According to HSE06 on r²SCAN geometries, a Ga atom (bonded to 4 O at 1.83 to 1.89 Å) in amorphous InGaZnO4 cooled from the melt at 3 K/ps (melt-quench model no. 5, without defects) (remark: such values missed their lab check; a learned potential made the glass) has a ⁷¹Ga quadrupole coupling constant (C_Q) of -16.4 MHz.